| Compound | Symmetry | Case | Theory | Remark | Result |
|---|---|---|---|---|---|
| Ruddlesden–Popper Sr3Ti2O7 | I4/mmm | In substituting for Ti, 1 in 8 | N12 | - | net spin magnetisation per cell 0.951 Bohr magnetons; maximum local spin moment 0.098 Bohr magnetons |
| MoVS3Se | P3m1 | neutral Mo vacancy (next to 3 S and 3 Se), 36-atom cell | HISS | - | net spin magnetisation per cell 6 Bohr magnetons; maximum local spin moment 1.211 Bohr magnetons |
| α-cristobalite GeO2 | P41212 | W substituting for Ge, 1 in 8 | r²SCAN | - | net spin magnetisation per cell 2 Bohr magnetons; maximum local spin moment 1.422 Bohr magnetons |
| YVO4 | No. 141 | Ge(V) defect, on 1 of 6 sublattice sites | GGA-PBEsol | - | net spin magnetisation per cell 1.001 Bohr magnetons; maximum local spin moment 0.143 Bohr magnetons |
| MgCd5Te6 | No. 3 | In(Cd) defect (site 3 of 3), on 1 of 10 sublattice sites | mBEEF | doubtful | net spin magnetisation per cell 0.492 Bohr magnetons; maximum local spin moment 0.133 Bohr magnetons |
| MnFe6Ni7 | P4/mmm | Au substituting for Ni (site 2 of 4), 14.3% Au | GGA-PBEsol | doubtful | net spin magnetisation per cell 22 Bohr magnetons |
| ordered NaBr0.25I0.75 | No. 221 | Te(I) defect, on 1 of 12 sublattice sites | LAK | - | net spin magnetisation per cell 1 Bohr magnetons; maximum local spin moment 0.425 Bohr magnetons |
| stannite-type Cu2ZnGeS4 | - | Fe(Cu) defect, on 1 of 10 sublattice sites | r²SCAN | - | net spin magnetisation per cell 3 Bohr magnetons; maximum local spin moment 2.753 Bohr magnetons |
| HfSnS4 | No. 156 | Nb(Hf) defect (site 1 of 2), on 1 of 6 sublattice sites | r²SCAN+D3(BJ) | - | net spin magnetisation per cell 1 Bohr magnetons; maximum local spin moment 0.597 Bohr magnetons |
| SnBr2 | No. 176 | neutral Br(i) defect, calculated in a cell of 36 atoms | TASK | - | net spin magnetisation per cell 1 Bohr magnetons; maximum local spin moment 0.237 Bohr magnetons |
| δ′-SrSiO3 | - | B(Si) defect (site 1 of 2), on 1 of 8 sublattice sites | r²SCAN | - | net spin magnetisation per cell 1 Bohr magnetons; maximum local spin moment 0.376 Bohr magnetons |
| Nb3WMo2Co7 | No. 160 | Ag(Mo) defect (8-fold site), on 1 of 8 sublattice sites | r²SCAN | doubtful | net spin magnetisation per cell 39.17 Bohr magnetons |